Computed values

According to transition-state theory on HSE06-D3(BJ)//r2SCAN+rVV10, the reaction PH3(g) → PH2* + H* (dissociative adsorption) at two bonded surface atoms (bare Si and bare Si) on Si(110) surface with all other surface sites capped by H (1.25 nm² surface cell) (remark: r2SCAN+rVV10 missed its lab check on barriers) has a log10 of the rate of crossing the barrier in s⁻¹ (from the gas at 1 Torr, per free site, 800 °C) of 4.7, a log10 of the rate of crossing the barrier in s⁻¹ (from the gas at 1 Torr, per free site, 1000 °C) of 4.4, a log10 of the rate constant of crossing the barrier in s⁻¹ (from the adsorbed state, 400 °C) of 8.4, a log10 of the rate constant of crossing the barrier in s⁻¹ (from the adsorbed state, 600 °C) of 9.4, a log10 of the rate constant of crossing the barrier in s⁻¹ (from the adsorbed state, 800 °C) of 10.1 and a log10 of the rate constant of crossing the barrier in s⁻¹ (from the adsorbed state, 1000 °C) of 10.5.
At the transition-state theory on HSE06-D3(BJ)//r2SCAN+rVV10 level, the reaction O-WF5* + GeH4 → O-WHF4* + GeH3F (ligand swap with a co-reactant; following O-H* + WF6 → O-WF5* + HF; the grafted W is bonded to one O of the surface) on α-cristobalite SiO2(101) with 4.9 single silanols per nm² (1.63 nm² cell) (remark: not checked against measurements; the products lie above the transition state) shows a log10 of the rate of crossing the barrier in s⁻¹ (from the gas at 1 Torr, per free site, 100 °C) of -14.0, a log10 of the rate of crossing the barrier in s⁻¹ (from the gas at 1 Torr, per free site, 200 °C) of -10.7, a log10 of the rate of crossing the barrier in s⁻¹ (from the gas at 1 Torr, per free site, 300 °C) of -8.6, a log10 of the rate of crossing the barrier in s⁻¹ (from the gas at 1 Torr, per free site, 400 °C) of -7.0, a log10 of the rate constant of crossing the barrier in s⁻¹ (from the adsorbed state, 100 °C) of -8.3 and a log10 of the rate constant of crossing the barrier in s⁻¹ (from the adsorbed state, 200 °C) of -4.3.